First-principles data

With HSE06 on r²SCAN geometries, we obtain for an O atom (bonded to 1 In, 1 Ga and 1 Zn at 1.84 to 2.08 Å) in amorphous InGaZnO4 (cooled at 270 K/ps) (defect-free, quenched sample 6) (remark: such values missed their lab check; a learned potential made the glass) a quadrupole coupling C_Q of ¹⁷O of 4.49 MHz.

With LAK on r²SCAN geometries, we obtain for an O atom (bonded to 1 In and 2 Ga; 3.36 Å from the defect) at an O vacancy holding one H (charge -1; as H on metal; the missing O was bonded to 1 In and 2 Ga; nearest metals Ga at 1.8 Å, In at 2.1 Å, Ga at 2.7 Å, In at 3.2 Å and Zn at 3.3 Å) in amorphous In-Ga-Zn oxide (In:Ga:Zn = 2:1:1) (remark: such values missed their lab check; a learned potential made the glass; it may ionize in a larger cell; metals trap two of the electrons, and in HSE06 such forms are almost never as stable as charge +1; includes a lasting rearrangement of the glass) a quadrupole coupling C_Q of ¹⁷O of 4.63 MHz.

Calculations on an O atom (bonded to 1 In, 1 Ga and 1 Zn at 1.83 to 2.28 Å) in amorphous In-Ga-Zn-O (In:Ga:Zn = 2:1:2) (quenched sample no. 4, free of defects) with LAK on r²SCAN geometries (remark: such values missed their lab check; a learned potential made the glass) yield a quadrupole coupling C_Q of ¹⁷O of 4.25 MHz.